Calculated properties

According to RPBE//rev-vdW-DF2, the reaction CHCC(O)CCHCHC* → CCHCHCC(C)O* + CH* on Ir(111) (remark: not checked against measurements) has a Δ_rE for separately adsorbed species of -0.35 eV.
At the DFT (LDA) level, wurtzite Al0.67Sc0.33N with Ca on 8.33% of the cation sites and O on 8.33% of the anion sites (stress-free, one Al28Sc16Ca4N44O4 SQS, homogeneous ferroelectric reversal along the path through the layered-hexagonal nonpolar reference) (remark: the same calculation in r2SCAN+rVV10 missed its lab check; real films switch at far lower fields) shows an ideal coercive field from the steepest point of the switching energy profile, forward of 9.3 MV/cm and a theoretical intrinsic coercivity from the steepest slope of the polarization-reversal path, backward of 8.4 MV/cm.
According to rev-vdW-DF2, the band of the Si-Si stretch of SiH3 bonded to Si (mixed with the motion of the slab's own bonds; 2 modes per cell) at the reacting site after the step Si2H6(g) → SiH3* + SiH3* (at the two atoms of one dimer (bare Si and bare Si)) on otherwise H-saturated 2×1 Si0.25Ge0.75(001) surface (slab model with a cell area of 2.5 nm²) (remark: the product may have lower forms) has a d_avg of the bonds involved in the stretching mode of 2.344 Å.
According to DFT (LDA), layered hexagonal (held flat) GaN with Zn on 4.17% of the cation sites and O on 4.17% of the anion sites (stress-free, one quasi-random Ga46Zn2N46O2 cell) (remark: the same calculation in HSE06 missed its lab check) has a computed E_g (counting any defect levels) of 1.6 eV.